First-principles data

At the HSE06 level, marcasite-type RuP2 in Pnnm shows a computed minimum direct band gap of 1.78 eV and a computed band gap with SOC of 1.06 eV. Measurements on RuP2 (Pnnm) find an optical gap of 1.0 eV (ceramic, 298 K, approximate, sintered, diffuse reflectance).

According to HSE06, Pb4CdTe5 in I4/mmm, tetragonal has a computed minimum direct band gap of 1.33 eV, a computed band gap with SOC of 0.36 eV and a computed SOC-corrected minimum direct gap of 0.43 eV.

According to HSE06, Sr2PtTeO6 in C2/m, monoclinic has a computed minimum direct band gap of 3.32 eV, a computed band gap with SOC of 3.15 eV and a computed SOC-corrected minimum direct gap of 3.30 eV.

According to HSE06, TlCd3Cl7 in C2/m, monoclinic has a computed minimum direct band gap of 4.21 eV, a computed band gap with SOC of 3.81 eV and a computed SOC-corrected minimum direct gap of 4.14 eV.

At the HSE06 level, CaIrF6 in R-3, rhombohedral shows a computed minimum direct band gap of 2.20 eV.

According to HSE06, C18H18N2 in P-1 has a computed minimum direct band gap of 3.51 eV and a computed band gap with SOC of 3.44 eV.

At the HSE06 level, Y3PO3 in C2/m shows a computed minimum direct band gap of 2.28 eV and a computed band gap with SOC of 2.10 eV.

At the HSE06 level, Li2PaIrO6 in R-3, rhombohedral shows a computed minimum direct band gap of 1.46 eV.

At the HSE06 level, C18H12N2O4 in P-1, triclinic shows a computed minimum direct band gap of 4.24 eV and a computed band gap with SOC of 4.24 eV.

According to HSE06, ZnMnGa4S8 in C2, monoclinic has a computed minimum direct band gap of 3.39 eV.

According to HSE06, C15H10O2 in P-1, triclinic has a computed minimum direct band gap of 3.45 eV and a computed band gap with SOC of 3.41 eV.

According to HSE06, CsPb2F5 in I4/mmm, tetragonal has a computed minimum direct band gap of 4.77 eV, a computed band gap with SOC of 4.29 eV and a computed SOC-corrected minimum direct gap of 4.29 eV.

At the HSE06 level, La4N2TeSe2 in C2/m shows a computed minimum direct band gap of 1.74 eV, a computed band gap with SOC of 1.55 eV and a computed SOC-corrected minimum direct gap of 1.63 eV.

At the HSE06 level, BaSrCrO4 in P21/m, monoclinic shows a computed minimum direct band gap of 3.57 eV.

According to HSE06, BaY2F8 in I-42m has a computed minimum direct band gap of 9.24 eV and a computed band gap with SOC of 9.16 eV.

At the HSE06 level, C10H5IO3 in P-1 shows a computed minimum direct band gap of 3.14 eV, a computed band gap with SOC of 3.05 eV and a computed SOC-corrected minimum direct gap of 3.09 eV.

At the HSE06 level, CsInSn2F8 in P-1 shows a computed minimum direct band gap of 4.46 eV, a computed band gap with SOC of 4.41 eV and a computed SOC-corrected minimum direct gap of 4.45 eV.

According to HSE06, Cs2CdI3Br in Immm, orthorhombic has a computed minimum direct band gap of 2.95 eV, a computed band gap with SOC of 2.49 eV and a computed SOC-corrected minimum direct gap of 2.64 eV.

According to HSE06, RbAuUSe2S in C2/m, monoclinic has a computed minimum direct band gap of 2.03 eV.

According to HSE06, Fr2P2S6 in Immm has a computed minimum direct band gap of 3.01 eV, a computed band gap with SOC of 2.98 eV and a computed SOC-corrected minimum direct gap of 3.01 eV.

According to r²SCAN, BaHfOS2 in P4/mmm, tetragonal has a computed minimum direct band gap of 1.62 eV and a computed band gap with SOC of 1.50 eV.

At the HSE06 level, KCaMoF6 in P-31c, trigonal shows a computed minimum direct band gap of 4.57 eV.

At the HSE06 level, CaZrCl6 in P-31c, trigonal shows a computed minimum direct band gap of 4.92 eV and a computed band gap with SOC of 4.82 eV.

At the r²SCAN level, double perovskite Ba2InSbO6 shows a computed minimum direct band gap of 1.66 eV and a computed band gap with SOC of 1.66 eV.

According to HSE06, YAlSe3 in Cmc21 has a computed minimum direct band gap of 2.74 eV, a computed band gap with SOC of 2.55 eV and a computed SOC-corrected minimum direct gap of 2.60 eV.

According to GW (G0W0 from HSE06), manganese orthostannate in Imma, orthorhombic has a computed minimum direct band gap of 2.57 eV, a computed band gap with SOC of 2.27 eV, a VBM splitting between the two spin channels of 1.20 eV, an absolute energy difference between the majority- and minority-spin CBMs of 0.31 eV, a quasiparticle weight at the valence band maximum of 0.78 and a Z(CBM) of 0.84.

At the r2SCAN+rVV10 level, BaAu2GeS4 in I222, orthorhombic shows a computed minimum direct band gap of 1.16 eV and a computed band gap with SOC of 0.95 eV.

At the HSE06 level, sodium zinc diphosphate in P42/mnm, tetragonal shows a computed minimum direct band gap of 6.11 eV and a computed band gap with SOC of 6.10 eV.

According to HSE06, SrMn3(CO3)4 in R32, rhombohedral has a computed minimum direct band gap of 5.26 eV.

According to HSE06, C5H7NO5S in P21/c has a computed minimum direct band gap of 6.21 eV and a computed band gap with SOC of 6.10 eV.

According to HSE06, AuPSe in Pca21 has a computed minimum direct band gap of 1.11 eV, a computed band gap with SOC of 0.72 eV and a computed SOC-corrected minimum direct gap of 1.13 eV.

According to HSE06, RbKZnPb in Amm2, orthorhombic has a computed minimum direct band gap of 0.69 eV, a computed band gap with SOC of 0.47 eV and a computed SOC-corrected minimum direct gap of 0.77 eV.